Calculated properties

Formula & Symmetry & System & Theory & Remark & Result \\
\hline
pristine GaN (101̄0) facet & - & O atom (in O4Ru; bonded to Ru, and to 2 Ga of the surface) of reacted RuO4 (split into O3Ru (on Ga and N) and O (on Ga)), surface concentration Γ = 1.01 nm⁻² & HSE06 ΔSCF on r2SCAN+rVV10 geometries & not checked against measurements; other products may be lower; less sure, as electrons probably drifted into a level that the hole pulls down & E_B(O 1s) − E_B(O 1s, O bonded to Ru in RuO₄ gas) -4.80 eV \\
the reaction CH2CC* → CHCC* + H* on Al-terminated NiAl(100) & - & - & r2SCAN+rVV10//rev-vdW-DF2 & not checked against measurements & energy change of the surface reaction, each species adsorbed on its own -0.11 eV \\
interstitial oxygen near the interface between amorphous SiO₂ and the underlying amorphous InGaZnO₄ & - & 1.2 Å into the amorphous InGaZnO4 from interface 1, bonded to 1 In + 1 O at charge +2, bonded to 2 Ga + 1 In at charge -2 & TASK & one site in one model; includes a wider rearrangement of the stack; the defect moves or rebonds away from this site; not converged with the cell's size; the same calculation in HSE06 missed its lab check & effective Hubbard correlation energy U of the defect at charge +1 0.18 eV \\
gaseous MoCp(OMe) & - & name: (cyclopentadienyl)(methoxo)molybdenum & binary-encounter-Bethe (BEB) theory on G0W0 levels//ωB97X-D3(BJ) & not checked against measurements & total electron-impact ionization cross section Q_ion(8 eV) 0.808 Å²; total electron-impact ionization cross section Q_ion(10 eV) 2.08 Å²; total electron-impact ionization cross section Q_ion(12 eV) 3.74 Å²; total electron-impact ionization cross section Q_ion(15 eV) 6.55 Å²; total electron-impact ionization cross section Q_ion(20 eV) 11.6 Å²; total electron-impact ionization cross section Q_ion(30 eV) 18.4 Å² \\
a Ge dangling bond (backed by two Ge and one Si) near the interface of SiO2 on relaxed Si0.25Ge0.75(001) & - & 0.5 Å into the Si0.25Ge0.75 from interface 2, total charge 0, reaction: Ge• + HF → Ge-F + H & r2SCAN + transition-state theory with a kT/h prefactor & one path at one site in one model; a route with other bond changes is lower; not checked against measurements & log10 of the zero-point-energy-corrected forward reaction frequency in Hz (s⁻¹) at 125 °C -7.1; log10 of the zero-point-energy-corrected forward reaction frequency in Hz (s⁻¹) at 400 °C 1.3; log10(k_reverse [s⁻¹]) at 125 °C, incl. ZPE 7.6; log10(k_reverse [s⁻¹]) at 400 °C, incl. ZPE 10.0 \\
SiH₃CH₃(ads) → SiH₂CH₃(ads) + H(ads) on Si-terminated RhSi(011), MnP structure with axes b < a < c, at an F precoverage of 10.1 nm⁻² & - & slab area 1.58 × 10⁻¹⁴ cm² per cell & harmonic transition-state theory on RPBE//rev-vdW-DF2 & the layer has a lower arrangement that the search missed; the surface itself rearranges; counts from the reactant's rearranged layer; may include a further rebuilding of the surface; the barrier may be too low, as DFT didn't follow the whole path; any barrier to entering the layer is left out & log10(s_r) at 300 °C, with s_r the reactive sticking coefficient without blocking by the layer -7.9 \\
InGaZnO₄ & P2/m, no. 10 & nitrogen-vacancy pair (N_O–V_In), Ga and Zn ordered in rows, charge +1, spin 1/2, on the In site with 6 O at a mean 2.19 Å and the O site with 1 Ga and 3 In at a mean 2.15 Å, about C1 symmetry, nucleus: O with 1 N at 1.37 Å and 2 In at 2.21 to 2.26 Å, 1.37 Å from the atom with the most spin & DD-PBE0 on HSE06 geometries & - & isotropic part of the ¹⁷O hyperfine tensor -19.5 MHz; electron–nuclear dipolar coupling constant T for ¹⁷O (A∥ = A_iso + 2T) -25.3 MHz; ¹⁷O quadrupole coupling constant -10.8 MHz; net unpaired spin inside the atomic Voronoi polyhedron 0.134 electrons \\
product complex formed when Sb(N(CH₃)₂)3 is protonolyzed by HCOOH in the gas phase to Sb(N(CH₃)₂)2(HCOO) and HN(CH₃)₂ & - & 2S+1 = 1 & ωB97M-V//ωB97X-D3(BJ) & not checked against measurements & ΔH_298 with respect to the isolated reactants -84.4 kJ/mol \\
Al,Cl-codoped monoclinic ZrO₂ (P21/c) with Al on 3.12% of cation sites and Cl on 1.56% of anion sites & - & unstressed, disorder represented by a single Zr₃₁AlO₆₃Cl quasirandom cell & DFT-HSE06 & not checked against measurements & shortest lattice parameter of the pseudocubic cell 5.156 Å; intermediate edge length of the pseudocubic cell 5.181 Å; maximum pseudocubic lattice parameter 5.354 Å \\
polar orthorhombic (Pca21) HfO₂ with La on 3.12% of the cation sites and H on 1.56% of the anion sites & - & unstressed, disorder represented by a single Hf₃₁LaO₆₃H quasirandom cell & DFT (LDA) & - & average clamped static dielectric constant 21.3; low-frequency dielectric constant along [100], the long axis, at constant strain 19.1; clamped static relative permittivity along b 23.4; ε_33^S (static, polar axis c) 21.4 \\
a-SiO₂ surface at a coverage of 4.1 OH/nm² & - & band of the bend of OH bonded to Si (mixed with the Si-O stretch of OH bonded to Si; the lower in wavenumber of 2 such; one mode per cell) at the reacting site after the step O-H* + O-Hf(OH)3* → (O)2Hf(OH)2* + H2O (earlier: HfCl4 binds at O-H and loses Cl as HCl, then H2O replaces the grafted group's Cl with OH, releasing HCl (three times)), computational cell 1.5 nm² in area & rev-vdW-DF2 & not checked against measurements; one small patch, and a learned potential made the glass; the product may have lower forms & IR intensity per cell from the dynamic dipole normal to the surface 3.7 km/mol \\
amorphous In-Ga-Zn oxide (In:Ga:Zn = 1:1:4) & - & O atom (bonded to 1 Ga and 2 Zn; to 1 Ga and 3 Zn without the defect; 3.80 Å from the defect) at interstitial H (charge -1; as a hydroxyl; nearest metals Zn at 2.5 Å, Zn at 2.5 Å, In at 2.7 Å, Zn at 2.7 Å and Zn at 2.8 Å) & LAK on r2SCAN geometries & such values missed their lab check; a learned potential made the glass; metals trap two of the electrons, and in HSE06 such forms are almost never as stable as charge +1; includes a lasting rearrangement of the glass & C_Q (e²qQ/h) of ¹⁷O -4.39 MHz \\